{"formula": "tetragonal Ga5CoY", "sg": "P4/mmm", "xc": "WC", "N(E) within ~0.2 eV of EF [states/eV per atom]": 0.293}
{"formula": "Ti5Al2C3", "sg": "R-3m", "case": "+3% biaxial strain in the (0001) plane", "xc": "DFT (r2SCAN)", "N(E) within ~0.2 eV of EF [states/eV per atom]": 0.277}